PBEsol predicts that Ga₆InN₇ (R3) has a heat of formation of -0.5 eV/atom.
PBEsol predicts that SnCdPb₂Te₄ (P2/m) has a heat of formation of -0.3 eV/atom.
r²SCAN predicts that W₅Ti₄ (P3̄m1) has a heat of formation of 0.0 eV/atom.
r²SCAN predicts that Bi₈Al₃Ga₅ (R3m) has a heat of formation of 0.0 eV/atom.
PBEsol gives Al₂TiBi₃O₉ (P3̄m1) a heat of formation of -2.1 eV/atom.
TPSS gives SnPbMg₂Te₄ (P2/m) (remark: doubtful: it includes the strain energy of another functional's geometry) a heat of formation of -0.6 eV/atom.
PBEsol predicts that MoVO₅ (P4/n) (remark: doubtful) has a heat of formation of -2.2 eV/atom.
r²SCAN gives Cs2AuCuTe2 (C2/m) a heat of formation of -0.8 eV/atom.
r²SCAN gives Rh₂Nb (P6₃/mmc) a heat of formation of -0.2 eV/atom.
WC predicts that AuSbTe₂ (Cmmm) has a heat of formation of 0.0 eV/atom.
MACE-MPA-0 (machine-learned potential) predicts that Sc₂CdO₄ (P4̄2m) has a heat of formation of -2.7 eV/atom.
PBEsol predicts that Ga₅PAs₄ (R3̄m) has a heat of formation of -0.1 eV/atom.
RPA@r²SCAN predicts that RbNbS3 (Amm2) (remark: doubtful: it includes the strain energy of another functional's geometry) has a heat of formation of -1.2 eV/atom.
r²SCAN gives B₅NPAs₃ (Imm2) a heat of formation of -0.1 eV/atom.
r²SCAN predicts that La₂NSeF (C2/m) has a heat of formation of -2.8 eV/atom.
r²SCAN predicts that Zn₄AuHf (P6/mmm) has a heat of formation of -0.2 eV/atom.